DFT results

## PtCoCu2 (I-4m2, No. 119)
MACE-MPA-0 (machine-learned potential) results
GH: 60.11 GPa
Young's modulus E in the Hill approximation: 160.8 GPa
ΔE_mix vs. I4/mmm PtCu3 and I4/mmm PtCo3: 98.18 meV per atom
Poisson's ratio νH in the Hill approximation: 0.337
polycrystalline longitudinal sound velocity: 4.438 km/s
vt (polycrystal): 2.200 km/s

## Hg2ZnS2Se (Cm), Te substituting for S (site 4 of 4), 1 in 12
LDA results
remark: doubtful: the k-points may have missed a band edge, or a crossing of bands
calculated highest occupied to lowest unoccupied eigenvalue gap: 0.087 eV

## Ta2NbNi3Al6 (Cm, No. 8), neutral Nb on the Al site (site 3 of 6), 36-atom cell
HISS results
electronic DOS in a window of about ±0.4 eV centered on the Fermi energy: 0.437 states/eV per atom

## Pd8Au3 (001) surface (C2/m, No. 12), 9.7 Å film
r²SCAN results
surface energy: 1.62 J m⁻²

## LaRhIn2 (001) surface (Cmcm, No. 63), 7.9 Å film
HSE06 results
remark: doubtful: it includes the strain energy of another functional's geometry
surface energy: 1.21 J m⁻²

## Ba2Mg4In3Ga (P-4m2, No. 115), neutral B at an interstitial site, 30-atom cell
r²SCAN results
electronic DOS in a window of about ±0.4 eV centered on the Fermi energy: 0.524 states/eV per atom

## Al26TeP27 (F-43m)
r²SCAN results
remark: doubtful
highest spin moment of any atom: 0.047 Bohr magnetons

## Ni4AgAl5 (110) surface (P4/mmm, No. 123), 6.1 Å film
HSE03 results
electronic DOS in a window of about ±0.2 eV centered on the Fermi energy: 0.357 states/eV per atom

## ZrOTe (P4/nmm, No. 129), sheet, 2 layers
HSE06+D3 results
valence band maximum below the vacuum level: 5.63 eV

## LuO2 (010) surface (C2/m, No. 12), 7.1 Å film
LDA results
EA: 2.16 eV

## W3MoSi2C6 (P3m1, No. 156), neutral C monovacancy (site 6 of 6), 48-atom cell
r²SCAN results
average outward relaxation of the first-neighbor shell around the defect: 0.200 angstrom
maximum displacement of a host atom from its unrelaxed position: 0.602 angstrom

## AlNiTe2Br2 (P-1, No. 2)
LDA results
remark: doubtful: it includes the strain energy of another functional's geometry
ΔE_mix vs. C2/m NiTeBr and C2/m AlTeBr: -11.08 meV per atom

## Pt3Pd3Ge2Si (P3), neutral Ge vacancy (3-fold site), 27-atom cell
HSE06 results
electronic DOS in a window of about ±0.4 eV centered on the Fermi energy: 0.268 states/eV per atom

## Y2MnGa3 (P6_3/mmc, No. 194)
r²SCAN+rVV10 results
formation energy: -0.62 eV/atom

## HfZrS2Se2 (P3m1), Br substituting for S (site 3 of 4), 1 in 12
rVV10 results
remark: doubtful: the moment doesn't fit the electron count, so bands are partly filled on this k-mesh
net spin magnetic moment per cell: 0.582 Bohr magnetons
highest spin moment of any atom: 0.099 Bohr magnetons

## Ti5MoCu2 (I4/mmm, No. 139)
r²SCAN+SOC results
electronic DOS in a window of about ±0.2 eV centered on the Fermi energy: 1.258 states/eV per atom